DFT results

Q: What does r2SCAN ΔSCF on r2SCAN+rVV10 geometries give for an O atom (in a molecule with no bond to the surface; bonded to H and C; donating an H bond to O) of intact adsorbed acetic acid on hydroxylated α-cristobalite SiO2(101) (single silanols, 4.9 OH/nm²) (adsorbate coverage of 0.61 per nm²) (remark: not checked against measurements)?
A: The core-level O 1s binding-energy shift (relative to O bonded to H and C in gaseous AcOH) is -0.46 eV, the initial-state part of the O 1s shift (relative to O bonded to H and C in gaseous AcOH) is 0.53 eV and the final-state (screening) part of the O 1s shift (relative to O bonded to H and C in gaseous AcOH) is -0.99 eV.

Task: estimate the PBE0-D3(BJ)//ωB97X-D3(BJ) result for gaseous Mo(O)MeCl (name: chloro(methyl)oxomolybdenum) (remark: not checked against measurements).
Answer: vertical ionization energy 9.20 eV, adiabatic ionization energy 8.38 eV, vertical electron affinity 1.32 eV, adiabatic electron affinity 1.41 eV and anion vertical detachment energy 1.47 eV

Task: estimate the PBE0-D3(BJ) result for the gas-phase reaction Te(NHtBu)2 → Te(NH2)(NHtBu) + Me2C=CH2 (remark: not checked against measurements).
Answer: reaction enthalpy at 298 K 76.5 kJ/mol and reaction entropy at 298 K and 1 bar 196 J/(mol K)

Q: What does rev-vdW-DF2//r2SCAN+rVV10 give for the etch reaction YF3(s) + HNMe2(g) → YF2(NMe2)(g) + HF(g) of bulk YF3 crystal (Pnma) (remark: only r2SCAN+rVV10 has a lab check's verdict)?
A: The overall reaction energy per atom removed is 5.45 eV.

Task: estimate the transition-state theory on optB88-vdW//r2SCAN+rVV10 result for the reaction MoCl5 → MoCl4* + Cl* at a full inhibitor layer of acetone (bound by acetone → C3H5O* + ½ H2; 4.6 per nm²) on clean molybdenum (110) surface (surface cell area 1.54 nm², p = 10 Pa) (remark: not checked against measurements; each molecule is taken to wait as the bound ion; from a constrained structure, not a true saddle; the adsorbed precursor is ionized, so this holds only at about one per cell; the inhibitors move aside, over an unknown barrier; the product can fall back, so it assumes a further step that takes 1 s; with estimated vibrations).
Answer: log10 of the net rate per site in s⁻¹, ignoring competing reactions (250 °C) -1.6, log10 of the net rate per site in s⁻¹, ignoring competing reactions (400 °C) -2.8 and log10 of the net rate per site in s⁻¹, ignoring competing reactions (550 °C) -4.9

Task: estimate the r2SCAN+rVV10//rev-vdW-DF2 result for the surface reaction Zn(acac)(ads) → Zn(ads) + acac(ads) on Cu(111) (acac: acetylacetonate) (remark: this method puts whole depositions too far uphill).
Answer: reaction energy (each species adsorbed separately) 0.79 eV

Q: What does DFT (PBEsol) give for disorder due to antisite defects in Al2Ca (Fd-3m, No. 227) (chemical long-range order 0.01 on a scale from 0 for random to 1 for ordered) (remark: the lattice partly rebuilt itself on relaxing; a cell changed shape, which a film might not allow)?
A: The density of states at the Fermi level is 0.48 states/(eV atom) and the energy above the perfect crystal is 0.215 eV/atom.

Q: What does r2SCAN meta-GGA give for a silicon dopant on a zirconium site (Si_{Zr}) in baddeleyite (ZrO2) (charge 0, C1 symmetry, local vibrational mode: the highest of 3, mainly a stretch of O-Si) (remark: its lab check passed, but had no case like this; the structure may be metastable in r2SCAN)?
A: The harmonic wavenumber is 904 cm-1, the harmonic wavenumber (³⁰Si in place of ²⁸Si at the defect's Si) is 895 cm-1 and the harmonic wavenumber (¹⁸O in place of ¹⁶O at an O 1.64 Å from the defect's Si) is 878 cm-1.

Task: estimate the a collision-limit estimate on r2SCAN-D4//PBE0-D3(BJ) result for the gas-phase reaction Fe(acnac)3 → Fe(acnac)2 + acnac (acnac: 4-methylamino-3-penten-2-onato) (remark: not checked against measurements; the functionals disagree widely; a ground state's spin is unsure).
Answer: log10 of an upper bound on the high-pressure rate constant in s⁻¹ (200 °C) -0.1, log10 of an upper bound on the high-pressure rate constant in s⁻¹ (300 °C) 4.0 and log10 of an upper bound on the high-pressure rate constant in s⁻¹ (400 °C) 6.9

Q: What does harmonic transition-state theory on RPBE//rev-vdW-DF2 give for the reaction of adsorbed cyclo[C(CH2CH)CH(O)CHCHCHCH] with adsorbed O to adsorbed cyclo[C(CHCH)CH(O)CHCHCHCH] and OH on Ru(10-11)?
A: The log10 of the forward rate constant in s⁻¹ (200 °C, per site at unit coverages) is -0.9, the log10 of the forward rate constant in s⁻¹ (300 °C, per site at unit coverages) is 1.6, the log10 of the forward rate constant in s⁻¹ (400 °C, per site at unit coverages) is 3.4 and the log10 of the backward rate constant in s⁻¹ (300 °C, per site at unit coverages) is 2.2.

Q: What does PBE0-D3(BJ)//ωB97X-D3(BJ) give for the gas-phase dissociative electron attachment e⁻ + GeMe3(dmae) → GeMe2(dmae) + CH3⁻ (dmae: 2-dimethylaminoethoxo) (remark: not checked against measurements)?
A: The thermochemical threshold energy at 0 K is 3.28 eV.

Task: estimate the CCSD(T)//ωB97X-D3(BJ) result for the gas-phase dissociative ionization e⁻ + MePO3H2 → CH2P(O)(OH)2 + H⁺ + 2 e⁻ (parent molecule: methylphosphonic acid) (remark: not checked against measurements).
Answer: thermochemical threshold energy at 0 K 18.01 eV